Computed values

1. Co3Ni2Ag [P-6m2], (11-20) surface, 7.6 Å film: DFT-PBEsol E$_{vac}$ − E$_F$ 4.4 eV
2. orthorhombic Sr$_2$Ir$_4$InSb$_3$ [C222], Sn atom occupying a Sb lattice site (4-fold site), 1 out of 9: DFT-r2SCAN unit-cell edge length a 6.282 Å, unit cell dimension b 6.285 Å, lattice parameter c 11.10 Å, mean dopant-site bond length (CN = 4) 2.709 Å, ΔV/V (per-atom volumes) 0.046 %
3. tetragonal ordered Ta$_{2.5}$Nb$_{0.5}$In [I4/mmm]: vdW-DF-cx density of states N(E) averaged over approximately E$_F$ ± 0.4 eV 0.593 states/eV per atom
4. K8BC7 [C222], close pair: CHGNet 0.3.0 (machine-learned potential) E$_{int}$ of the pair (< 0 for attraction) -0.959 eV